## I⁺ fragment ion production via e⁻ + PI2 → PI + I⁺ + 2e⁻ in the gas phase
CCSD(T)//ωB97X-D3(BJ) results
remark: not checked against measurements
thermochemical threshold at 0 K: 12.17 eV

## gas-phase dissociative ionization e⁻ + BH2(NHMe) → BH(NHMe) + H⁺ + 2 e⁻
r2SCAN-D4//ωB97X-D3(BJ) results
remark: not checked against measurements
thermochemical threshold at 0 K: 17.90 eV

## Cl⁺ fragment ion production via e⁻ + GeHFCl2 → GeHFCl + Cl⁺ + 2e⁻ in the gas phase
CCSD(T)//ωB97X-D3(BJ) results
remark: not checked against measurements
thermochemical threshold at 0 K: 16.99 eV

## the gas-phase dissociative electron attachment e⁻ + GaMe3(NMe3) → GaMe2(NMe3) + CH3⁻
PBE0-D3(BJ)//ωB97X-D3(BJ) results
remark: not checked against measurements
thermochemical threshold at 0 K: 3.31 eV

## the gas-phase dissociative electron attachment e⁻ + WO2(NH2) → WO2⁻ + NH2
r2SCAN-D4//ωB97X-D3(BJ) results
remark: not checked against measurements
thermochemical threshold at 0 K: 2.52 eV

## gas-phase dissociative ionization e⁻ + Ru(allyl)(cod) → Ru(cod)⁺ + allyl + 2 e⁻, cod: 1,5-cyclooctadiene
B2GP-PLYP-D3(BJ)//ωB97X-D3(BJ) results
remark: not checked against measurements
thermochemical threshold at 0 K: 9.10 eV

## the gas-phase ion-pair formation e⁻ + NH2I → NH2⁺ + I⁻ + e⁻
CCSD(T)//ωB97X-D3(BJ) results
remark: not checked against measurements
thermochemical threshold at 0 K: 9.98 eV

## the gas-phase dissociative electron attachment e⁻ + TeH(NMe2) → Te(NMe2)⁻ + H
B2GP-PLYP-D3(BJ)//ωB97X-D3(BJ) results
remark: not checked against measurements
thermochemical threshold at 0 K: 0.86 eV

## the gas-phase dissociative ionization e⁻ + Mo(NtBu)Br → MoBr⁺ + NtBu + 2 e⁻
B2GP-PLYP-D3(BJ)//ωB97X-D3(BJ) results
remark: not checked against measurements
thermochemical threshold at 0 K: 12.87 eV

## gas-phase dissociative ionization e⁻ + Rh(MeCp)(C2H4)2 → Rh(C2H4)2⁺ + MeCp + 2 e⁻
r2SCAN-D4//ωB97X-D3(BJ) results
remark: not checked against measurements; a ground state's spin is unsure
thermochemical threshold at 0 K: 10.20 eV

## gas-phase ion-pair formation e⁻ + InCl2(dmp) → InCl2⁻ + dmp⁺ (rearranged) + e⁻, dmp: 3-dimethylaminopropyl
ωB97M-V//ωB97X-D3(BJ) results
remark: not checked against measurements
thermochemical threshold at 0 K: 5.22 eV

## electron-induced heterolytic cleavage LuBr3 → LuBr2⁺ + Br⁻ in the gas phase
r2SCAN-D4//ωB97X-D3(BJ) results
remark: not checked against measurements
thermochemical threshold at 0 K: 8.17 eV

## gas-phase ion-pair formation e⁻ + iBu → CH3CH(CH)CH3⁺ (rearranged) + H⁻ + e⁻, parent molecule: isobutyl radical
CCSD(T)//ωB97X-D3(BJ) results
remark: not checked against measurements
thermochemical threshold at 0 K: 9.69 eV

## the gas-phase dissociative electron attachment e⁻ + ZrCl3(Me-amd) → ZrCl2(Me-amd) + Cl⁻, Me-amd: N,N'-dimethylacetamidinato
PBE0-D3(BJ)//ωB97X-D3(BJ) results
remark: not checked against measurements
thermochemical threshold at 0 K: 1.18 eV

## the gas-phase dissociative electron attachment e⁻ + ZrH4 → ZrH3⁻ + H
r2SCAN-D4//ωB97X-D3(BJ) results
remark: not checked against measurements; a ground state's spin is unsure
thermochemical threshold at 0 K: 2.16 eV

## gas-phase EI fragmentation pathway Ir(C2H4)(CO) + e⁻ → [Ir(CO)]⁺ + C2H4 + 2e⁻
CCSD(T)//ωB97X-D3(BJ) results
remark: not checked against measurements
thermochemical threshold at 0 K: 10.26 eV